Computed values

compound; symmetry; theory; nearest neighbours (Ni–Ni) [Å]; nearest neighbours (Ni–Rh) [Å]; nearest neighbours (Mg–Rh) [Å]
Mg2Ni3Rh; #194; DFT (r2SCAN); 2.32; 2.49; 2.81